{"formula": "the 180° domain wall on (31-40) in wurtzite ZnO", "case": "an IDB* with a kink every 3½ cells, whose step moves those kinks, at -2% biaxial strain across the polar axis", "xc": "r2SCAN meta-GGA", "remark": "not checked against measurements", "domain wall energy [mJ/m²]": 211.1, "E_a for one-step motion of the whole domain wall, per unit area [mJ/m²]": 83.9, "ΔP between the adjacent domains [μC cm⁻²]": 186.8}
{"formula": "Al2O3 on cation-terminated In0.5Ga0.5As(001)", "case": "O atom (bonded to 3 Al at 1.80 to 1.96 Å; 2.7 Å from the defect's centre; 2.6 Å into the amorphous Al2O3 from the interface) at an O vacancy (charge +2; 3.3 Å into the amorphous Al2O3 from the interface) in a stack", "xc": "HSE06 hybrid DFT", "remark": "one small model of the interface; the alloy is an ordered stand-in", "O IAO charge (ground state) [e]": -0.89}
{"formula": "the reaction BH2* → BH* + H* on Co(0001)", "xc": "RPBE//rev-vdW-DF2", "remark": "not checked against measurements", "ΔE of reaction with adsorbates at infinite separation [eV]": -0.03}
{"formula": "underdense amorphous InGaZnO₄ of density 4.75 g/cm³", "case": "O atom (bonded to 2 In and 1 Ga; 3.19 Å from the defect) at interstitial H (charge -1; as H on metal; nearest metals In at 1.7 Å, In at 3.0 Å, Ga at 3.2 Å, In at 3.3 Å and Zn at 3.6 Å)", "xc": "r2SCAN meta-GGA", "remark": "not checked against measurements; a learned potential made the glass; usually not the lowest form at this charge; without the cell's charged background, about 0.2 eV higher per unit of positive charge; with the core hole its sign may differ", "O 1s BE shift (initial state only) vs. mean O BE of the defect-free film [eV]": 0.32, "initial-state O 1s core-level binding energy shift relative to the same atom in the defect-free structure [eV]": -0.14}